Computed values

SrFe2(P2O7)2 in P-1; r2SCAN+U; field gradient Vzz (Sr): 9.89 ×10²¹ V/m²; field gradient's asymmetry (Sr): 0.78; quadrupole coupling size (Sr): 73.0 MHz; highest NQR line (Sr): 11.5 MHz
CuNi2IrO6 in R3; r2SCAN+U; net magnetic moment: 0.00 μB/atom